rVV10 gives a sheet of ZrV2Te6 (C2/m) (2 layers) (remark: doubtful: the cells may differ in a second way, such as a distortion that only some of them made, so their differences needn't come from the stated change) a net magnetic moment μ of 0.30 μB per atom.
r2SCAN-L gives Co2FeNi4Pd (Pmmm) a net magnetic moment μ of 1.16 μB per atom.
PBEsol predicts that the (100) surface of Co2NiW (I-4m2) (3.5 Å thick film) (remark: doubtful: this method may have relaxed the cell to another structure than the given one) has a net magnetic moment μ of 0.45 μB per atom.
HSE06 predicts that the (10-10) surface of CrNbP (P-62m) (5.5 Å thick film) has a net magnetic moment μ of 0.58 μB per atom.
r2SCAN+rVV10 predicts that the (100) surface of AgSrTe3V (P21/m) (7.6 Å thick film) has a net magnetic moment μ of 0.33 μB per atom.
HSE12s predicts that Ag2CoNi2Rh (P1) has a net magnetic moment μ of 0.86 μB per atom.
HSE06 gives the (001) surface of Fe5Ni6Ge (Immm) (5.2 Å film) (remark: doubtful: the cells may be in different spin or electronic states, so their differences needn't come from the stated change) a net magnetic moment μ of 1.68 μB per atom.
r2SCAN+D3(BJ) gives a sheet of VSnS2Se2 (Pm) (1 layer) a net magnetic moment μ of 0.19 μB per atom.
r2SCAN+rVV10 gives AsMnS4 (C2/m) a net magnetic moment μ of 0.38 μB per atom.
WC gives Cu4O8Pd (F-43m) a net magnetic moment μ of 0.00 μB per atom.
MS-PBEl predicts that CrPt5 (Cm) has a net magnetic moment μ of 0.46 μB per atom.
PBEsol predicts that the (100) surface of SrV3O8 (C2/m) (4.3 Å film) has a net magnetic moment μ of 0.08 μB per atom.
vdW-DF-C09 gives perovskite O3RuY a net magnetic moment μ of 0.11 μB per atom.
LDA gives Y2Co2Sn (P2/m) a net magnetic moment μ of 0.27 μB per atom.
r2SCAN+rVV10 gives FeSi2Ti2 (P4/mbm) a net magnetic moment μ of 0.38 μB per atom.
LDA+U gives a free-standing 2D crystal of F2MnO6S2 (P-3) (3 layers thick) a net magnetic moment μ of 0.45 μB per atom.
HSE06 gives Fe3PW2 (P63/mmc) a net magnetic moment μ of 1.43 μB per atom.
r2SCAN+rVV10 gives the (11-20) surface of AsCoO6Sr (P312) (4.9 Å thick film) a net magnetic moment μ of 0.22 μB per atom.
WC predicts that Fe3Ni5 (Cmmm) has a net magnetic moment μ of 1.39 μB per atom.
r2SCAN predicts that Mn2Ni7Pt2 (C2/m) has a net magnetic moment μ of 1.23 μB per atom.
r2SCAN gives the (100) surface of CoFeNi3 (I4mm) (6.1 Å thick film) a net magnetic moment μ of 1.44 μB per atom.
r2SCAN gives the (110) surface of CrZnZr2 (P4/mmm) (11.5 Å thick film) a net magnetic moment μ of 0.45 μB per atom.
PBEsol gives C4FeMn3 (Pmm2) a net magnetic moment μ of 0.45 μB per atom.
PBEsol predicts that B2GaMn5 (I4/mcm) has a net magnetic moment μ of 0.88 μB per atom.
r2SCAN gives CoMn2Rh5Ti8 (I4/mmm) (remark: doubtful) a net magnetic moment μ of 0.14 μB per atom.
LDA gives the (001) surface of Al2CoRu2 (I4/mmm) (21.1 Å thick film) a net magnetic moment μ of 0.48 μB per atom.
rMS-RPBEl gives a free-standing 2D crystal of Br6GeMn2 (C2/m) (2 layers thick) a net magnetic moment μ of 1.11 μB per atom.
rVV10 gives TiBr2Cl (Ama2) a net magnetic moment μ of 0.04 μB per atom.
HSE06 gives the (10-10) surface of Co4FePt (P6/mmm) (13.8 Å thick film) (remark: doubtful: the cells may be in different spin or electronic states, so their differences needn't come from the stated change) a net magnetic moment μ of 1.90 μB per atom.
PBEsol gives the (110) surface of inverse Heusler Fe2GaNi (8.0 Å thick film) a net magnetic moment μ of 1.25 μB per atom.
vdW-DF-C09 predicts that the (110) surface of Ba2MnO6Po (Fm-3m) (11.6 Å thick film) (remark: not the ground state) has a net magnetic moment μ of 0.30 μB per atom.
HSE06 predicts that the (110) surface of ScHfRhCo (F-43m) (6.7 Å film) has a net magnetic moment μ of 0.14 μB per atom.